Q: What does HSE06 give for the (10-10) surface of hexagonal MnCoGe (space group #189) (21.0 Å film)?
A: The theoretical band gap is 0.00 eV.

Task: estimate the HSE06 result for the (101) surface of tetragonal Ti5Sb3 (space group #140) (7.2 Å film).
Answer: theoretical band gap 0.00 eV

Task: estimate the HSEsol result for orthorhombic ScZr5Rh6 (space group #65).
Answer: theoretical band gap 0.00 eV

Task: estimate the HISS result for CrNiMo2B2 (space group Pnc2).
Answer: theoretical band gap 0.00 eV

Task: estimate the r²SCAN result for orthorhombic BaSrAu3 (space group #38).
Answer: theoretical band gap 0.00 eV

Q: What does HSE06 give for La2Pd6In (space group P-3m1)?
A: The theoretical band gap is 0.00 eV.

Q: What does r²SCAN give for Rb3SF (space group Pm-3m)?
A: The theoretical band gap is 2.70 eV.

Q: What does GGA-PBEsol give for the (100) surface of orthorhombic FrNa2P (space group #59) (9.9 Å film)?
A: The theoretical band gap is 0.16 eV.

Q: What does HSE06 give for the (10-11) surface of rhombohedral Ir4Ni (space group #166) (9.3 Å film)?
A: The theoretical band gap is 0.00 eV.

Q: What does GGA-PBEsol give for monoclinic Zr3Nb2N5 (space group #12)?
A: The theoretical band gap is 0.00 eV.

Task: estimate the r²SCAN result for a (11-20) film of BaAg2Al (about 11 Å thick (on the ordered crystal's own axes), with Au for the outermost Ag).
Answer: theoretical band gap 0.00 eV

Q: What does r²SCAN give for the (010) surface of orthorhombic ordered Mg0.5Cd0.5O (space group #59) (4.5 Å film)?
A: The theoretical band gap is 1.86 eV.